formula; symmetry; system; method; remark; local moment on the B atom (charge +4, in its PAW sphere) [μB]; local moment on the B atom (charge +2, in its PAW sphere) [μB]; local moment on the B atom (charge 0, in its PAW sphere) [μB]; local moment on the B atom (charge -1, in its PAW sphere) [μB]; local moment on the B atom (charge -2, in its PAW sphere) [μB]
Mg₃CdTe₄; P-43m; Te-site B, an ordered alloy; r²SCAN+rVV10; the spin is unsure; 0.34; 0.30; 0.80; 0.54; 0.28